Calculated properties

formula	system	method	remark	result
a-SiO2 with a surface OH coverage of 4.1 per nm²	reaction O-H* + Hf(NMe2)4 → O-Hf(NMe2)3* + HNMe2 (Hf(NMe2)4 = tetrakis(dimethylamido)hafnium) at a full inhibitor layer of pivalic acid (bound by tBuCOOH + OH* → C5H9O2* + H2O; 2.8 per nm²), less one molecule per cell,, at a gas pressure of 10 Pa, in a 1.45 nm² simulation cell	transition-state theory on r²SCAN+rVV10	not checked against measurements; from a constrained structure, not a true saddle; one patch of a glass that a learned potential made; the slab has a lower form; the true top may be higher; with estimated vibrations	log₁₀ of the net reaction rate per surface site (s⁻¹) at 150 °C, side reactions ignored 1.0; log₁₀ of the net reaction rate per surface site (s⁻¹) at 250 °C, side reactions ignored -0.2; log₁₀ of the net reaction rate per surface site (s⁻¹) at 350 °C, side reactions ignored -1.0
amorphous Si3N4 surface with 4.3 NH2 nm⁻² and 4.3 NH nm⁻²	reaction N-H* + Ru(EtCp)(NC4H4) → N-Ru(EtCp)* + pyrrole (Ru(EtCp)(NC4H4) = (ethylcyclopentadienyl)(pyrrolyl)ruthenium), at a gas pressure of 10 Pa, in a 1.16 nm² simulation cell	transition-state theory on optB88-vdW//r²SCAN+rVV10	r2SCAN+rVV10 missed its lab check on sticking probabilities; its edge-sharing tetrahedra may be unusually reactive; one patch of a glass that a learned potential made; the slab has a lower form	log₁₀ of the net reaction rate per surface site (s⁻¹) at 150 °C, side reactions ignored -10.4; log₁₀ of the net reaction rate per surface site (s⁻¹) at 250 °C, side reactions ignored -7.7; log₁₀ of the net reaction rate per surface site (s⁻¹) at 350 °C, side reactions ignored -5.9; log₁₀ of the net reaction rate per surface site (s⁻¹) at 450 °C, side reactions ignored -4.6